| Compound | Symmetry | Case | Functional | Remark | Result |
|---|---|---|---|---|---|
| tetragonal V2Pt | I4/mmm, No. 139 | (110) surface plane, t_film = 9.3 Å | GAM | - | density of states within about 0.2 eV of the Fermi level 1.349 states/eV per atom |
| trigonal CoCu | P3m1, No. 156 | point defect Ni_Co (site 5 of 7), dopant: Ni, 14.3% | MVS | - | density of states within about 0.4 eV of the Fermi level 0.673 states/eV per atom; spin polarisation near the Fermi level -58.80 %; net spin moment of the cell 11.34 μB; largest spin moment on one atom 1.875 μB |
| V2CdBr6 | - | point defect Vac_Br[0] (next to 3 V) in a sheet, 27-atom supercell, elemental reference states | PBEsol | not the ground state | formation energy 3.52 eV |
| Ba2TbNbO6 | I4/m | (100) surface, 5.9 Å film | HISS | doubtful: it includes the strain energy of another functional's geometry | surface energy 1.00 J/m2 |